Simulation summary

## K2NiF4-type Ca2GeO4
HSE06+BSE results
real part of the complex refractive index at 589 nm with excitonic effects: 2.002

## Mg2Ge3O8 (C2/m)
G0W0+BSE results
real part of the complex refractive index at 589 nm with excitonic effects: 1.810

## HfGeO4 (I41/amd)
HSE06+BSE results
real part of the complex refractive index at 589 nm with excitonic effects: 2.052

## SrCaSnO4 (Cmcm)
HSE06+BSE results
real part of the complex refractive index at 589 nm with excitonic effects: 2.030

## Sr3CaSn2O8 (Amm2)
HSE06+BSE results
real part of the complex refractive index at 589 nm with excitonic effects: 2.034

## ordered Sc0.75Al0.25N (P-43m)
HSE06+BSE results
real part of the complex refractive index at 589 nm with excitonic effects: 2.568

## LaGaO3 (Imma)
HSE06+BSE results
real part of the complex refractive index at 589 nm with excitonic effects: 2.172